Pt2S2SeTe (P3m1), neutral Se vacancy (site 1 of 2), 36-atom cell, from the pure elements; HSE06+D3(BJ) (remark: doubtful: it includes the strain energy of another functional's geometry); energy of formation: 2.5 eV
intermetallic Sc5Ru4Ga (#123), neutral Ru vacancy (site 2 of 2), 40-atom cell, μi = μi(pure element); DFT (PBEsol); energy of formation: 1.1 eV
ZrCrB (P4/nmm), neutral Zr vacancy, 24-atom cell, from the pure elements; DFT (r2SCAN); energy of formation: 4.7 eV
intermetallic MgZrPdAg (#216), neutral Ag-on-Zr antisite defect, 32-atom cell, μi = μi(pure element); rev-vdW-DF2 (remark: doubtful: it includes the strain energy of another functional's geometry); energy of formation: 0.8 eV
intermetallic TiCu5 (#216), neutral Ti-on-Cu antisite defect (16-fold site), Cu-rich limit, 24-atom supercell; DFT (PBEsol); energy of formation: 0.4 eV
zirconium palladium nickel arsenide Zr3Pd3NiAs4 (#6), neutral Pd vacancy (next to 4 As), 33-atom cell, μi = μi(pure element); DFT (PBEsol); energy of formation: 1.1 eV
La5Sb3Br (#193), neutral Sb-on-Br antisite defect, 36-atom cell, μi = μi(pure element); DFT (r2SCAN); energy of formation: 1.6 eV
yttrium scandium gallium nitride Y2ScGaN (#123), neutral Ga vacancy, 30-atom cell, μi = μi(pure element); hybrid DFT (HSE06) (remark: doubtful: it includes the strain energy of another functional's geometry); energy of formation: 3.6 eV
Heusler AlNi2Hf (#225), neutral Al vacancy, 32-atom cell, μi = μi(pure element); DFT-LDA; energy of formation: 3.4 eV
ScHf3Zn8 (P3m1), neutral Zn vacancy (site 4 of 4), 36-atom cell, from the pure elements; DFT (PBEsol); energy of formation: 1.9 eV
YPdGa2 (Cmcm), neutral Pd-on-Y antisite, 32-atom cell, from the pure elements; hybrid DFT (HSE06) (remark: doubtful: it includes the strain energy of another functional's geometry); energy of formation: 2.1 eV
Ga3InAs3Sb (#160), neutral Sb vacancy, 32-atom cell, μi = μi(pure element); r²SCAN+D3(BJ)-ATM; energy of formation: 0.9 eV